Task: estimate the PBE+U result for Eu2V2O5 in #46.
Answer: maximum local spin moment 6.710 μB

Task: estimate the PET-OMAD-S (machine-learned potential) result for GeHf5N8 in #216.
Answer: VRH shear modulus G 98.79 GPa, Hill-averaged Young's modulus 257.7 GPa, C11 336.8 GPa, C12 160.7 GPa, C44 106.7 GPa and Poisson's ratio (Voigt–Reuss–Hill average) 0.304